Simulation summary

Task: estimate the rev-vdW-DF2 result for copper aluminium diselenide (Amm2).
Answer: density of states N(E) averaged over approximately EF ± 0.4 eV 0.204 states/eV per atom

Q: What does PBE+D3 give for C substituting for N in In2NP (R3m) (1 in 7)?
A: The density of states N(E) averaged over approximately EF ± 0.4 eV is 0.139 states/eV per atom.